1. CuLi2IrH6 [P-3m1, #164], at the lattice parameters of NaLi2IrH6: HSE06 hybrid DFT calculated smallest direct gap 3.781 eV